DFT results

Q: What does r²SCAN + a Boltzmann size-effect model give for Lu₂Ni₂In (Cmmm) (averaged over orientations, single crystal with fully diffuse surfaces, with the a axis shorter than b) (remark: not checked against measurements; its bulk resistivity comes from a calculation that missed its lab check)?
A: The resistivity of a 5 nm wide square wire at 295 K is 55.5 μΩ·cm, the resistivity of a 10 nm wide square wire at 295 K is 36.8 μΩ·cm, the resistivity of a 20 nm wide square wire at 295 K is 27.4 μΩ·cm and the resistivity of a 50 nm wide square wire at 295 K is 22.0 μΩ·cm.